| compound | case | functional | remark | result |
|---|---|---|---|---|
| a-HfO2 with an OH site density of 6.7 sites/nm² | reaction O-[C3H9Si]* + Hf(OiPr)4 → O-Hf(OiPr)3* + [C3H9Si]OiPr (Hf(OiPr)4 = tetraisopropoxohafnium) at a full inhibitor layer of (dimethylamino)trimethylsilane (bound by SiMe3(NMe2) + H* → SiC3H9* + C2H7N; 2.5 per nm²), less one molecule per cell,, 1.19 nm² cell, gas at 10 Pa | transition-state theory on ωB97M-V//r2SCAN+rVV10 | not checked against measurements; an upper limit; one patch of a glass that a learned potential made; with estimated vibrations | log10 of the net rate per site in s⁻¹ at 150 °C, for this reaction in the absence of competing ones 4.1; log10 of the net rate per site in s⁻¹ at 250 °C, for this reaction in the absence of competing ones 4.1; log10 of the net rate per site in s⁻¹ at 350 °C, for this reaction in the absence of competing ones 4.0 |
| Si(100)-(2×1), with one H on each dimer atom, carrying the product of Ru(dmbd)(CO)3 → Ru(dmbd)(CO)2* + CO | reaction Ru(dmbd)(CO)2* + H2 → RuH(CO)2(dmbd·H)* (and then RuC8H12O2 leaves to the gas), 1.18 nm² cell, gas at 10 Pa | transition-state theory on HSE06-D3(BJ)//r2SCAN+rVV10 | not checked against measurements; an approximate top, which may be no true saddle; an upper limit | log10 of the net rate per site in s⁻¹ at 150 °C, for this reaction in the absence of competing ones -11.9; log10 of the net rate per site in s⁻¹ at 250 °C, for this reaction in the absence of competing ones -8.7; log10 of the net rate per site in s⁻¹ at 350 °C, for this reaction in the absence of competing ones -6.4; log10 of the net rate per site in s⁻¹ at 450 °C, for this reaction in the absence of competing ones -4.8 |
| a-SiO2 with an OH site density of 4.1 sites/nm² | reaction O-H* + TiBr4 → O-TiBr3* + HBr at a full inhibitor layer of (dimethylamino)trimethylsilane (bound by SiMe3(NMe2) + H* → SiC3H9* + C2H7N; 2.8 per nm²), 1.45 nm² cell, gas at 10 Pa | transition-state theory on optB88-vdW//r2SCAN+rVV10 | not checked against measurements; one patch of a glass that a learned potential made; the slab has a lower form; with estimated vibrations | log10 of the net rate per site in s⁻¹ at 250 °C, for this reaction in the absence of competing ones -15.7; log10 of the net rate per site in s⁻¹ at 400 °C, for this reaction in the absence of competing ones -12.4; log10 of the net rate per site in s⁻¹ at 550 °C, for this reaction in the absence of competing ones -10.3 |
| bare Ru(0001) | reaction HfCl4 → HfCl3* + Cl* at a full inhibitor layer of 1-hexene (bound by BuCHCH2 → C6H11* + ½ H2; 4.4 per nm²), 1.57 nm² cell, gas at 10 Pa | transition-state theory on r2SCAN+rVV10 | not checked against measurements; from a constrained structure, not a true saddle; the inhibitors move aside, over an unknown barrier; the product can fall back, so it assumes a further step that takes 1 s; the top may be a constrained point on the way into the layer; with estimated vibrations | log10 of the net rate per site in s⁻¹ at 150 °C, for this reaction in the absence of competing ones -8.2; log10 of the net rate per site in s⁻¹ at 250 °C, for this reaction in the absence of competing ones -8.7; log10 of the net rate per site in s⁻¹ at 350 °C, for this reaction in the absence of competing ones -9.4 |
| bare cubic TaN(100), distorted | reaction Ru(EtCp)(NC4H4) → Ru(NC4H4)* + EtCp* (Ru(EtCp)(NC4H4) = (ethylcyclopentadienyl)(pyrrolyl)ruthenium), 1.54 nm² cell, gas at 10 Pa | transition-state theory on r2SCAN+rVV10 | this method missed its lab check on sticking probabilities; a higher saddle may lie on the way; a structure isn't fully relaxed; crowded by its periodic images; its electronic state is in doubt; the adsorbed molecule has a nearly broken bond; the ideal slab's distortion is peculiar to this cell; the product can fall back, so it assumes a further step that takes 1 s; with estimated vibrations | log10 of the net rate per site in s⁻¹ at 150 °C, for this reaction in the absence of competing ones -6.3; log10 of the net rate per site in s⁻¹ at 250 °C, for this reaction in the absence of competing ones -5.1; log10 of the net rate per site in s⁻¹ at 350 °C, for this reaction in the absence of competing ones -4.3; log10 of the net rate per site in s⁻¹ at 450 °C, for this reaction in the absence of competing ones -3.7 |
| (110) face of molybdenum with a half monolayer of atomic oxygen adsorbed in threefold hollow positions (2×1 periodicity) | reaction HfCp(NMe2)3 → C11H22HfN3* + H* (by C-H scission, on the surface's metal atoms; HfCp(NMe2)3 = (cyclopentadienyl)tris(dimethylamido)hafnium), 1.12 nm² cell, gas at 10 Pa | transition-state theory on optB88-vdW//r2SCAN+rVV10 | r2SCAN+rVV10 missed its lab check on sticking probabilities; a lower path may exist; assumes that the H is carried off; crowded by its periodic images; other bonds change too; with estimated vibrations | log10 of the net rate per site in s⁻¹ at 150 °C, for this reaction in the absence of competing ones 4.1; log10 of the net rate per site in s⁻¹ at 250 °C, for this reaction in the absence of competing ones 4.1; log10 of the net rate per site in s⁻¹ at 350 °C, for this reaction in the absence of competing ones 3.7; log10 of the net rate per site in s⁻¹ at 450 °C, for this reaction in the absence of competing ones 2.9 |
| bare Cu(111) | reaction [C8H17O3P]H* + Hf(NMe2)4 → [C8H17O3P]Hf(NMe2)3* + HNMe2 (Hf(NMe2)4 = tetrakis(dimethylamido)hafnium) at a full inhibitor layer of octylphosphonic acid (bound by OctPO3H2 → PC8H18O3* + ½ H2; 5.4 per nm²), 1.48 nm² cell, gas at 10 Pa | transition-state theory on optB88-vdW//r2SCAN+rVV10 | not checked against measurements; from a constrained structure, not a true saddle; the final products' energy is unknown; with estimated vibrations | log10 of the net rate per site in s⁻¹ at 150 °C, for this reaction in the absence of competing ones -113.2; log10 of the net rate per site in s⁻¹ at 250 °C, for this reaction in the absence of competing ones -92.6; log10 of the net rate per site in s⁻¹ at 350 °C, for this reaction in the absence of competing ones -78.6 |
| bare (100) face of TiN | reaction SiH3(NSi2H6) → SiH2(NSi2H6)* + H* at a full inhibitor layer of aniline (bound by aniline → C6H6N* + ½ H2; 4.5 per nm²), 1.78 nm² cell, gas at 10 Pa | transition-state theory on rev-vdW-DF2//r2SCAN+rVV10 | not checked against measurements; assumes that the H is carried off; its electronic state is in doubt; with estimated vibrations | log10 of the net rate per site in s⁻¹ at 150 °C, for this reaction in the absence of competing ones -21.9; log10 of the net rate per site in s⁻¹ at 250 °C, for this reaction in the absence of competing ones -18.5; log10 of the net rate per site in s⁻¹ at 350 °C, for this reaction in the absence of competing ones -16.1 |